Simulation summary

Formula & Space group & Case & Theory & Remark & Result & lab value \\
\hline
orthorhombic CaScB$_{3}$O$_{7}$ & Cmm2 & - & r²SCAN & - & volumetric mass density 3.62 g/cm3; E$_{compound}$ − E$_{competing}$ phases 12 meV/atom; cohesive energy of the solid 6.78 eV/atom & - \\
rhombohedral SrY$_{3}$Te$_{4}$ & R$\bar{3}$m & - & r²SCAN+rVV10 & - & heat of formation -1.7 eV/atom & - \\
AlV3O6F2 & Pmma & - & r²SCAN+U & the magnetic order is undecided & maximum atomic magnetic moment μ$_{max}$ 1.44 μB & - \\
In2WO4 & P-3m1 & (01-11) surface & r²SCAN & - & surface energy σ 0.0 J m-2 & - \\
Sc4MgB4ON2 & R-3m & - & r²SCAN & - & volumetric mass density 3.71 g/cm3; E$_{compound}$ − E$_{competing}$ phases 76 meV/atom; cohesive energy of the solid 6.18 eV/atom; electronic DOS g(E$_{F}$) 0.16 per eV per atom & - \\
orthorhombic TiMo$_{3}$N$_{4}$ & Fmm2 & - & r²SCAN & - & G 221 GPa; Young's modulus E 550 GPa & - \\
HfTi2O6 & I41/amd & gap: G0W0 & the Bethe-Salpeter equation (on r²SCAN's bands, from G0W0's gap) & - & calculated excitation energy of the lowest bright exciton (using the G0W0 quasiparticle gap) 3.77 eV & - \\
Y2Sc2Te3Se2S2 & P2/m & - & HSE06 & - & calculated smallest direct gap 1.22 eV & - \\
orthorhombic DyAuAl & Pnma & - & r²SCAN & - & r2SCAN resistivity of a square wire of width 8 nm at 300 K 38.2 micro-ohm cm & - \\
(116)-oriented tetragonal LiIn$_{2}$PTe$_{2}$ surface & I$\bar{4}$m2 & - & r²SCAN+rVV10 & - & surface energy σ 0.5 J m-2 & - \\
(201)-oriented tetragonal GaP surface & P4$_{2}$/mnm & - & r²SCAN & - & surface energy σ 0.8 J m-2 & GaP (F-43m): surface energy = 1.5 J/m² (single crystal, (110) face, indentation bend fracture) \\
tetragonal NaLi$_{2}$CuH$_{4}$ & I$\bar{4}$2m & - & HSE06 & - & V/N 10 Å³ per atom & - \\
InSbS3 & R3m & - & HSE06 & - & calculated E$_{gap}$ 1.3 eV & - \\
As2O2Se & P1 & - & r²SCAN+rVV10 & - & G 10 GPa; Young's modulus E 25 GPa & - \\
orthorhombic PtGeS & Pca2$_{1}$ & - & HSE06 & - & V/N 17 Å³ per atom & - \\
monoclinic PtSi$_{2}$As$_{2}$ & P2$_{1}$/c & - & r²SCAN & - & calculated E$_{gap}$ 0.0 eV & - \\